CrFe3Al2 (Cmmm, No. 65) | DFT (r2SCAN) | B0 138 GPa
Sc2Fe3Ir (R-3m) | DFT (r2SCAN) | B0 144 GPa
Zr6PdIn (Pm-3) | DFT (r2SCAN) | B0 108 GPa
Ni3AuSi6 (R-3m, No. 166) | DFT (r2SCAN) | B0 165 GPa
CuAu6 (P4/mmm, No. 123) | DFT (r2SCAN) | B0 137 GPa
Zr3Ru3Ge2Si (P-62m, No. 189) | DFT (r2SCAN) | B0 195 GPa
ScRhAu2 (P4/mmm) | DFT (r2SCAN) | B0 166 GPa
Y2Fe3CoSi4 (P-4m2) | DFT (r2SCAN) | B0 125 GPa
Co2CuGe2 (Pmma, No. 51) | DFT (r2SCAN) | B0 175 GPa
Cr3Te2S2 (C2/m) | DFT (r2SCAN) | B0 63 GPa
MgCuP (Pnma, No. 62) | DFT (r2SCAN) | B0 101 GPa
SrRu2O6 (P-31m, No. 162) | DFT (r2SCAN) | B0 104 GPa